Calculated properties

C₂H₄ on a-Al₂O₃ with 7.2 F per nm² (adsorbed as the whole molecule, 0.90 per square nanometre) was studied in r²SCAN+rVV10 (remark: one small patch, and a learned potential made the glass; the surface is metastable, as it has a lower form), where its adsorbate net charge from Bader analysis equals 0.05 e and its ΔE_vac on adsorption equals -0.55 eV.
AlMe2Cl adsorbed on 4H-SiC(0001), with one OH on each top Si atom (adsorbed as the whole molecule, 1.02 per square nanometre) was studied in r²SCAN+rVV10 (remark: an idealized termination), where its adsorbate net charge from Bader analysis equals 0.07 e and its ΔE_vac on adsorption equals 0.90 eV.
Al(CH3)3Cl adsorbed on Ru(0001) was studied in rev-vdW-DF2 (remark: a bond is so stretched that an adsorbate may be little more than its pieces; some starts fell apart, so it may be short-lived), where its q_ads (Bader) equals 0.03 e, its adsorbate-induced work function change, one adsorbate per 1.02 nm² equals -0.60 eV and its highest-frequency harmonic mode of the adsorbate equals 3012 1/cm.
Within rev-vdW-DF2, Ti(N(CH3)2)2N adsorbed on N/Ti-terminated TiN(100) is found to have a q_ads (Bader) of -0.67 e, an adsorbate-induced work function change, one adsorbate per 1.07 nm² of 0.03 eV and a highest-frequency harmonic mode of the adsorbate of 3022 1/cm.
Within rev-vdW-DF2, Rh(C₂H₅)(PF₃)₂(ads) on Rh(111) (remark: some starts fell apart, so it may be short-lived) is found to have a q_ads (Bader) of 0.06 e, an adsorbate-induced work function change, one adsorbate per 1.57 nm² of -0.15 eV and a highest-frequency harmonic mode of the adsorbate of 3006 1/cm.
cyclo-C(CH₂CH₃)CH₂CH₂CHCH/CoAl(110) (Al/Co termination) was studied in rev-vdW-DF2, where its q_ads (Bader) equals -0.68 e, its adsorbate-induced work function change, one adsorbate per 0.91 nm² equals -0.91 eV and its highest-frequency harmonic mode of the adsorbate equals 3028 1/cm.
Within rev-vdW-DF2, cyclo[CCH(O)CCHCHCH] adsorbed on Mo(111) is found to have a q_ads (Bader) of -2.03 e, an adsorbate-induced work function change, one adsorbate per 1.2 nm² of -0.20 eV and a highest-frequency harmonic mode of the adsorbate of 3095 1/cm.
atomic S adsorbed on α-quartz SiO2(0001) with 9.7 geminal silanols per nm² (adsorbate loading of 0.70 per nm²) was studied in r²SCAN+rVV10 (remark: at best metastable, as a reacted form is lower in r2SCAN+rVV10), where its adsorbate net charge from Bader analysis equals -0.12 e, its ΔE_vac on adsorption equals 0.37 eV and its magnitude of the net Hirshfeld spin moment on the adsorbate equals 0.00 μB.